Q: What does r2SCAN+rVV10 give for a polar Pca2_1 ZrO2(001) slab between the (110) faces of two tungsten electrodes shorted together (8 cation planes thick, bcc W strained to fit the film, abrupt single-domain model, polarization counted from cubic fluorite, with 1/2 N added for each outermost cation at its top interface, polarized away from the top interface, at the interface that the polarization points toward) (remark: not checked against measurements)?
A: The O(film)–W(electrode) contacts per unit interface area is 8.8 per nm², the minimum O(film)–W(electrode) interatomic distance d_min is 2.00 Å, the mean contact distance d(O_film–W_electrode) is 2.08 Å, the Zr(film)–W(electrode) contacts per unit interface area is 28.8 per nm², the minimum Zr(film)–W(electrode) interatomic distance d_min is 2.83 Å and the mean contact distance d(Zr_film–W_electrode) is 3.25 Å.